DFT results

formula; symmetry; case; functional; result
GaIn₂P₂Sb; P3m1; -; DFT (PBEsol); E_f -0.14 eV per atom
Mg₂Se₃Sn; Immm; -; PBE+D3(BJ); direction-averaged hole mass mh (harmonic mean) 0.208 m_e
ClGaS₂Zn; P2/m; -; DFT (PBE); average electron effective mass 0.19 m_e
AlInN₄ScY; Cm; uniaxial strain ε = -1.2% along [001]; PET-MAD-S 1.6 (machine-learned potential); "energy relative to the unstrained structure 0.815 meV per atom; axial stress under uniaxial loading (tensile positive) -1.807 GPa"